vacuum-separated ZrO2 (101) slab containing 8 cation planes and constructed from the non-centrosymmetric orthorhombic structure (space group Pca2_1), polar axis c, with 3 × (O added as a peroxide) on each face per 37 Å² cell; r2SCAN+rVV10 (remark: not checked against measurements); spacing between cation layers 1 and 2 (counted from the polarization's positive face) 1.683 Å; spacing between cation layers 2 and 3 (counted from the polarization's positive face) 2.059 Å; spacing between cation layers 3 and 4 (counted from the polarization's positive face) 1.904 Å; spacing between cation layers 4 and 5 (counted from the polarization's positive face) 1.798 Å; spacing between cation layers 5 and 6 (counted from the polarization's positive face) 1.932 Å; spacing between cation layers 6 and 7 (counted from the polarization's positive face) 1.818 Å
vacuum-separated Hf0.5Zr0.5O2 (001) slab containing 6 cation planes and constructed from the non-centrosymmetric orthorhombic structure (space group Pca2_1), polar axis c, Hf and Zr in alternate planes, with 2 H2O taken up on each face and 1 × (H⁺ taken off on the positive face and H⁺ added on the negative face) per 26 Å² cell; r2SCAN+rVV10 (remark: not checked against measurements); spacing between cation layers 1 and 2 (counted from the polarization's positive face) 2.523 Å; spacing between cation layers 2 and 3 (counted from the polarization's positive face) 2.516 Å; spacing between cation layers 3 and 4 (counted from the polarization's positive face) 2.523 Å; spacing between cation layers 4 and 5 (counted from the polarization's positive face) 2.532 Å; spacing between cation layers 5 and 6 (counted from the polarization's positive face) 2.516 Å
unsupported 5-cation-layer HfO2 (111) slab cleaved from the monoclinic P21/c phase, with 5 H2O taken up on each face per 49 Å² cell; r2SCAN+rVV10 (remark: not checked against measurements); spacing between cation layers 1 and 2 (counted from the surface, mean of both faces) 2.813 Å; spacing between cation layers 2 and 3 (counted from the surface, mean of both faces) 2.814 Å